Computed values

Crystal, Symmetry, Method, Remark, net magnetic moment μ [μ_B/atom]
SbSeI, "P3m1, #156", r2SCAN+rVV10, -, 0.0
Ca2YNbO6, "R3, #146", GGA-PBEsol, -, 0.0
K2PtH2, "Fdd2, #43", r²SCAN, -, 0.0
MgPt3O4, "C2/m, #12", r²SCAN, the magnetic order is undecided, 0.0